Ti6N2O [P-31m], (10-10) facet, film 13.4 angstroms in thickness; HISS; workfunction: 2.91 eV